Calculated properties

Crystal, Space group, Theory, Result
CoCu, P2/m, PBEsol, lattice parameter a 4.387 Å; b 2.446 Å; lattice constant c 6.075 Å; mass density 9.362 g/cc; average nearest-neighbor distance 2.425 Å; conventional unit-cell parameter β 90.44 deg
Ga4AlAs5, Imm2, PBEsol, lattice parameter a 4.026 Å; b 20.11 Å; lattice constant c 5.685 Å; mass density 4.909 g/cc; average nearest-neighbor distance 2.461 Å; shortest interatomic contact 2.458 Å